Task: estimate the RPBE on rescaled r²SCAN geometries result for O at a vacancy trap on the Si sublattice of dinickel silicide (space group Pnma) (O with 1 Si and 4 Ni neighbors) (remark: not checked against measurements).
Answer: E<sub>b</sub> of interstitial O to the vacancy (no ZPE, E<sub>b</sub> > 0 for attraction) 0.65 eV and vacancy trap binding energy for the oxygen interstitial (attraction positive, r2SCAN ZPVE included) 0.63 eV

Task: estimate the HSE06 on r²SCAN geometries result for an H atom (of a hydroxyl; nearest O at 0.967 and 2.19 Å; its O has Ga at 1.92 Å (which has 5 O), In at 2.11 Å (6 O)) at interstitial H (charge -1; as a hydroxyl; nearest metals Ga at 2.4 Å, In at 2.6 Å, In at 2.6 Å, Ga at 2.8 Å and In at 2.9 Å) in amorphous indium-gallium oxide (2:1 In:Ga) (remark: such values missed their lab check, which had only other elements; a learned potential made the glass; metals trap two of the electrons, and in HSE06 such forms are almost never as stable as charge +1).
Answer: ²H NMR quadrupolar coupling parameter C_Q 0.289 MHz and quadrupolar asymmetry 0.04

Task: estimate the PBE0-D3(BJ)//ωB97X-D3(BJ) result for the gas-phase dissociative ionization e⁻ + Mo(CO)4(PMe3) → Mo(CO)3(PMe3)⁺ + CO + 2 e⁻ (remark: not checked against measurements).
Answer: minimum energy thermochemically required for the reaction at 0 K 8.79 eV

Q: What does ωB97M-V/SMD//B3LYP-D4 with no outer waters give for the aqueous equilibrium [Ni(H2O)6]²⁺ + F⁻ ⇌ [NiF(H2O)5]⁺ + H2O (remark: this method missed its lab check; the method's mean absolute error on like measurements is 8.1 log units)?
A: The log10 of the stability constant at 25 °C is 13.1 and the Δ<sub>r</sub>G⦵(25 °C) is -74.9 kJ/mol.

Task: estimate the transition-state theory on optB88-vdW//r²SCAN+rVV10 result for the reaction [C8H17S]* + MoCl5 → Cl* + [C8H17S]MoCl4* at a full inhibitor layer of 1-octanethiol (bound by OctSH → C8H17S* + ½ H2; 5.9 per nm²) on clean (110) facet of Mo (surface cell area 1.54 nm², p = 10 Pa) (remark: not checked against measurements; from a constrained structure, not a true saddle; the top may be a constrained point on the way into the layer; with estimated vibrations).
Answer: log10 γ (γ = reaction probability per collision) at 400 °C -21.6

Task: estimate the r²SCAN+rVV10 result for the band of the scissor of CH2 bonded to C and N (mixed with the antisymmetric deformation of CH3 bonded to N; 2 modes per cell) at the reacting site after the step N-H* + Hf(NEtMe)4 → N-Hf(NEtMe)3* + HNEtMe on β-Si<sub>3</sub>N<sub>4</sub>(0001) with surface densities of 6.0 nm⁻² for NH<sub>2</sub> and 6.0 nm⁻² for NH (A<sub>cell</sub> = 1.5 nm²) (remark: such values missed their lab check in r2SCAN+rVV10; the product may have lower forms).
Answer: intensity-weighted ⟨ν̃_harm⟩ 1457 cm-1 and harmonic frequency of the deuterated isotopologue (D replacing H) 1051 cm-1

Task: estimate the HSE06 ΔSCF on r²SCAN+rVV10 geometries result for a C atom (bonded to 2 H, C and Al; one of 3 alike) of intact adsorbed AlEt3 on hydroxyl-covered (0001) face of alpha-Al<sub>2</sub>O<sub>3</sub> bearing 15.3 bridged OH groups per square nanometre (adsorbed at a surface density of 0.73 × 10¹⁴ per cm²) (remark: not checked against measurements).
Answer: C 1s BE shift from C bound to 2 H, C and Al in gas-phase TEAl -1.83 eV

Q: What does PBE0-D3(BJ)//ωB97X-D3(BJ) give for the dissociation of an isolated SFBr molecule into SBr and F⁻ upon capture of a free electron (remark: not checked against measurements)?
A: The minimum energy thermochemically required for the reaction at 0 K is 0.13 eV.

Q: What does RPBE//rev-vdW-DF2 give for a layer of adsorbed CN on silicon-terminated NbSi<sub>2</sub> (10-12) (lateral cell area: 1.53 nm²) (remark: not checked against measurements; the surface itself rearranges; lies above a mixture of thinner and denser layers in rev-vdW-DF2)?
A: The average formation energy ΔE<sub>form</sub> per adsorbed species at 11.1 adsorbates/nm², with gaseous CH<sub>4</sub>, NH<sub>3</sub> and H<sub>2</sub> as references is 3.06 eV.

Q: What does RPBE give for tungsten disilicide (space group I4/mmm) (C11b, uniaxial strain ⊥ (110), transverse lattice vectors fixed) (remark: not checked against measurements; in r2SCAN an instability sets in before the peak)?
A: The theoretical strength in uniaxial strain, taken at the first true-stress peak is 38.8 GPa and the nominal tensile strain at the stress maximum is 21 %.

Q: What does HISS give for oxygen vacancy near the a-Al<sub>2</sub>O<sub>3</sub>/a-In<sub>3</sub>GaZn<sub>2</sub>O<sub>8</sub> interface (d<sub>int</sub> = 0.6 Å (in a-In<sub>3</sub>GaZn<sub>2</sub>O<sub>8</sub>, from interface #2)) (remark: one site in one model; a metastable level in HSE06; the glass itself may hold the carrier; the same calculation in HSE06 missed its lab check)?
A: The thermodynamic transition level ε(+1/0) relative to the valence band maximum of amorphous In<sub>3</sub>GaZn<sub>2</sub>O<sub>8</sub> is 2.98 eV.

Q: What does r²SCAN on HSE06 geometries give for a N-site vacancy adjacent to H at an interstitial site in aluminum nitride (charge -1, spin 1/2, about C1 symmetry, nucleus: N with 4 Al at 1.87 to 1.90 Å, 1.9 Å from the atom with the most spin)?
A: The C<sub>Q</sub>(¹⁴N) is -0.13 MHz and the spin density integrated over the atom's Voronoi cell is 0.060 electrons.